H2* → 2 H* on CH3-precovered Ru(0001) (6.9 CH3/nm²), lateral cell area: 1.02 nm² / RPBE//rev-vdW-DF2 / reaction barrier measured from the adsorbed reactant 0.02 eV / Ea,rev (from separately adsorbed products) 0.31 eV / apparent activation energy relative to the gas-phase reactant -0.09 eV / transition-state energy relative to that on the clean surface, both referenced to the gas phase 0.16 eV
the reaction CH2CHC* → CHCHC* + H* on Rh(100) / optB88-vdW//rev-vdW-DF2 (remark: the same calculation in rev-vdW-DF2 missed its lab check) / reaction barrier measured from the adsorbed reactant 0.77 eV
transfer of one hydrogen atom from HCOOH* to the surface, leaving COOH*, on Mo(110) initially covered with 2.3 EtCp groups/nm², lateral cell area: 1.75 nm² / rev-vdW-DF2 (remark: this method missed its lab check on clean surfaces' barriers; the barrier may be far too high, as the path may not begin at the reactant's lowest pose) / reaction barrier measured from the adsorbed reactant 0.40 eV / Ea,rev (from separately adsorbed products) 0.75 eV
reaction IrCp(CO)2* → IrCp(CO)* + CO* on Ir(111) precovered with 5.6 NH per nm², lateral cell area: 1.61 nm² / RPBE//rev-vdW-DF2 (remark: the layer rearranges into a lower form than its reference; the layer has a lower arrangement that the search missed; counts from the reactant's rearranged layer; the top may be too high, as its layer is in a higher form than the reactant's; the search may have missed a lower arrangement of the layer) / reaction barrier measured from the adsorbed reactant 0.58 eV